Simulation summary

Formula, Space group, Theory, Result
CsI4, P21/c, r2SCAN+rVV10, nearest-neighbour I–I distance 2.81 Å; first-neighbor distance r(Cs–I) 3.81 Å
CuAlBr3Cl, P1, r2SCAN+rVV10, first-neighbor distance r(Al–Cl) 2.16 Å; first-neighbor distance r(Al–Br) 2.32 Å; first-neighbor distance r(Cu–Cl) 2.32 Å
CaLaAu2, P21/m, r²SCAN, nearest-neighbour Au–Au distance 3.00 Å; first-neighbor distance r(Ca–Au) 3.08 Å; first-neighbor distance r(La–Au) 3.13 Å
K2Cr2US6, C2/m, r²SCAN, first-neighbor distance r(Cr–S) 2.46 Å; first-neighbor distance r(U–S) 2.68 Å; first-neighbor distance r(K–S) 3.12 Å
Rb2NiCo2S4, Fmmm, r²SCAN, first-neighbor distance r(Ni–S) 2.20 Å; first-neighbor distance r(Co–S) 2.21 Å; first-neighbor distance r(Rb–S) 3.40 Å
Eu4B4O11F2, C2/c, r²SCAN, first-neighbor distance r(B–O) 1.36 Å; first-neighbor distance r(Eu–O) 2.32 Å; first-neighbor distance r(Eu–F) 2.44 Å
ScCrMn, Amm2, r²SCAN, nearest-neighbour Cr–Cr distance 2.49 Å; nearest-neighbour Mn–Mn distance 2.55 Å; first-neighbor distance r(Cr–Mn) 2.62 Å; first-neighbor distance r(Sc–Cr) 3.01 Å; first-neighbor distance r(Sc–Mn) 3.06 Å
TiCrMn, Amm2, r²SCAN, first-neighbor distance r(Cr–Mn) 2.38 Å; nearest-neighbour Mn–Mn distance 2.38 Å; first-neighbor distance r(Ti–Cr) 2.79 Å; first-neighbor distance r(Ti–Mn) 2.82 Å